Simulation summary

r²SCAN run on AlTi2C in P6_3/mmc, substitutional Rh on the Ti site (Rh_{Ti}) (remark: not checked against measurements) finished: dissolution energy of Rh with elemental bulk Rh and Ti as reference states = 1.44 eV
RPBE on r2SCAN geometries run on Mo2N (dimolybdenum nitride) in I4_1/amd, substitutional Sc on the Mo site (Sc_{Mo}) (remark: not checked against measurements; the host's order may not be its lowest; the perfect host can distort, which makes this less sure; may not be converged with the cell's size) finished: dissolution energy of Sc with elemental bulk Sc and Mo as reference states = -2.28 eV
RPBE on r2SCAN geometries run on TaB2 (tantalum diboride) in P6/mmm, substitutional Zn on the Ta site (Zn_{Ta}) (remark: not checked against measurements) finished: dissolution energy of Zn with elemental bulk Zn and Ta as reference states = 2.63 eV
PBEsol on r2SCAN geometries run on NbC in Fm-3m, Li on Nb's site (remark: not checked against measurements; the ideal crystal is unstable in this method; may not be converged with the cell's size) finished: dissolution energy of Li with elemental bulk Li and Nb as reference states = 2.36 eV
RPBE on r2SCAN geometries run on RhSi (rhodium silicide) in Pnma, substitutional Zr on the Si site (Zr_{Si}) (remark: not checked against measurements) finished: dissolution energy of Zr with elemental bulk Zr and Si as reference states = 1.40 eV
optB86b-vdW on r2SCAN geometries run on CoSi2 (cobalt disilicide) in Fm-3m, substitutional Cd on the Co site (Cd_{Co}) (remark: not checked against measurements) finished: dissolution energy of Cd with elemental bulk Cd and Co as reference states = 3.89 eV
r²SCAN run on TiN in Fm-3m, Ca on Ti's site (remark: not checked against measurements) finished: dissolution energy of Ca with elemental bulk Ca and Ti as reference states = 2.22 eV
r2SCAN on r2SCAN+rVV10 geometries run on vitreous La2Si2O7, one H2O molecule, energetically preferred site in one glass model, centered 2 Å from the nearest atom of the unperturbed network, closest approach H–O at 1.51 Å (remark: not checked against measurements; a learned potential made the glass; bonds of the glass change; for the intact gas, which may also react with the glass) finished: energy of solution from the gas phase (negative if energetically favourable) = -0.82 eV